DFT results

amorphous InGaZnO4, O atom (bonded to 2 In, 1 Ga and 1 Zn; 2.90 Å from the defect) at interstitial H (charge -1; as H on metal; nearest metals Zn at 1.7 Å, In at 1.8 Å, Ga at 2.9 Å, Zn at 3.0 Å and In at 3.2 Å)
functional: HSE06 on r2SCAN geometries
remark: such values missed their lab check; a learned potential made the glass; usually not the lowest form at this charge; includes a lasting rearrangement of the glass
electric quadrupole coupling constant C_Q of the O-17 nucleus: -2.59 MHz